DFT results

[r²SCAN+rVV10] SrCaThTe₄ (P2/m): E_hull (compound itself excluded from the hull) = 44 meV per atom
[DFT (r2SCAN)] AuCrS₂ (101̄0) surface (P6₃/mmc): VBM depth below vacuum = 5.83 eV